Calculated properties

With ωB97M(2)//PBE0-D3(BJ), we obtain for the gas-phase reaction Hf(MeCp)(OiPr)3 → Hf(MeCp)H(OiPr)2 + Me2CO (remark: not checked against measurements; the saddle lies below the separated products) an activation enthalpy at 298 K (one step) of 191.1 kJ/mol. With HSE06, we obtain for B on Si's site next to interstitial Na in diamond cubic Si (Fd-3m) (in its lowest form at each charge) a relaxation volume (charge 0) of -2.4 Å³, a slope of the formation energy with tensile biaxial strain in the (001) plane (charge 0) of 18 meV/%, a slope of the formation energy with tensile strain under uniaxial stress along [110] (charge 0, minimum over orientations) of 0 meV/% and a slope of the formation energy with tensile strain under uniaxial stress along [110] (charge 0, maximum over orientations) of 17 meV/%.